Simulation summary

Formula  System  Functional  Remark  In 3d chemical shift in binding energy, referenced to the average of all In sites in the defect-free film [eV]
low-density a-InGaZnO4 (ρ = 5.24 g/cm³)  In atom (with a share of the trapped electrons; neighbours O at 2.15, 2.18, 2.31 and 2.35 Å; nearest metal Zn at 2.64 Å; 2.8 Å from the defect) at interstitial H (charge -1; as a hydroxyl; nearest metals Ga at 2.5 Å, In at 2.8 Å, Zn at 3.1 Å, Ga at 3.2 Å and Zn at 5.4 Å)  r2SCAN ΔSCF  not checked against measurements; a learned potential made the glass; it may ionize in a larger cell; metals trap two of the electrons, and in HSE06 such forms are almost never as stable as charge +1; includes a lasting rearrangement of the glass; without the cell's charged background, about 0.2 eV higher per unit of positive charge  -0.42